DFT results

With hybrid DFT (HSE06), we obtain for a cobalt substitutional (CoGe) in Ge (electrically neutral, paramagnetic with 1 unpaired e⁻) (remark: from a small supercell, whose images affect the defect strongly) a nearest-neighbor Co–Ge distance of 2.38 Å, a spring constant for stretching between cobalt and the closest germanium atom of 6.9 eV/Å², a Co–Ge distance (2nd to 4th nearest Ge atoms) of 2.40 Å and a Co–Ge stretching force constant for the 2nd to 4th nearest Ge atoms of 5.1 eV/Å².